crystal; functional; remark; intrinsic activation energy of the surface step, from the adsorbed reactant [eV]
dissociation of adsorbed cyclo[C(CH2CH2)CHCHCHCHCH] into cyclo[C(CHCH2)CHCHCHCHCH]* and H* on Ru(10-15); r2SCAN+rVV10//rev-vdW-DF2; the same calculation in rev-vdW-DF2 missed its lab check; 0.39
dissociation of adsorbed cyclo[CCHCH(O)CHCHCH] into cyclo[CCCH(O)CHCHCH]* and H* on Rh(211); RPBE//rev-vdW-DF2; -; 0.33